DFT results

Compound	Space group	Case	Method	Remark	Result
CoF8MgZn2	#2	-	MACE-MPA-0 (machine-learned potential)	-	Hill shear modulus 40.99 GPa; modulus of elasticity (Hill average) 107.5 GPa; maximum zone-centre vibrational frequency of the computational cell 475.1 cm⁻¹; mixing energy relative to Mg3CoF8 and Zn3CoF8 in the C2/m structure 1.882 meV per atom; Poisson's ratio from the Hill-averaged bulk and shear moduli 0.312; aggregate compressional wave velocity VP 5.981 km/s
Ge4Ni3Rh	#6	neutral Ni vacancy defect (site 1 of 3), simulation box of 32 atoms	r2SCAN+rVV10	-	density of states within about 0.4 eV of the Fermi energy 0.319 states/eV per atom
ZnIn6SiN8	P-42m	Sb substituting for Si, 1 in 4	r2SCAN+rVV10	doubtful: it includes the strain energy of another functional's geometry	energy of substitution 4.21 eV
LiRaFeF6	P312	-	HISS	-	calculated energy band gap 6.51 eV